{"compound": "a-InGaZnO4 at a low density of 5.53 g/cm³", "system": "In atom (bonded to 6 O; 2.81 Å from the defect) at an O vacancy holding two H (charge +2; as one H on metal and a hydroxyl; the missing O was bonded to 2 In and 2 Zn; nearest metals In at 1.9 Å, In at 2.1 Å, Zn at 2.4 Å, Zn at 3.1 Å and Ga at 3.6 Å)", "method": "r2SCAN", "remark": "such values missed their lab check, which had only other elements; a learned potential made the glass", "¹¹⁵In NQCC (C_Q) [MHz]": 213, "EFG asymmetry parameter η": 0.39}
{"compound": "LiRhAl2", "space_group": "Fm-3m", "system": "(110) surface orientation, [1-10] transport direction, no grain boundaries, purely diffuse surface scattering", "method": "r2SCAN + a Boltzmann size-effect model", "remark": "not checked against measurements; its bulk resistivity comes from a calculation that missed its lab check", "ρ(295 K) of a square wire, w = h = 5 nm [μΩ-cm]": 25.2, "ρ(295 K) of a square wire, w = h = 10 nm [μΩ-cm]": 16.7, "ρ(295 K) of a square wire, w = h = 20 nm [μΩ-cm]": 12.4}
{"compound": "the gas-phase dissociative ionization e⁻ + Ga(OMe)2 → Ga(OMe)⁺ + OCH3 + 2 e⁻", "method": "r2SCAN-D4//ωB97X-D3(BJ)", "remark": "not checked against measurements", "thermochemical threshold Eth(0 K) [eV]": 10.51}
{"compound": "amorphous InGaZnO_x (In/Ga/Zn molar ratio 3/1/1)", "system": "Ga atom (bonded to 5 O; to 4 O without the defect; 3.87 Å from the defect) at interstitial H (charge -1; as a hydroxyl; nearest metals In at 2.5 Å, In at 2.6 Å, In at 2.7 Å, Zn at 2.8 Å and In at 2.8 Å)", "method": "HSE06 on r2SCAN geometries", "remark": "such values missed their lab check; a learned potential made the glass; metals trap two of the electrons, and in HSE06 such forms are almost never as stable as charge +1; includes a lasting rearrangement of the glass", "nuclear quadrupole coupling constant C_Q of ⁷¹Ga [MHz]": -14.9}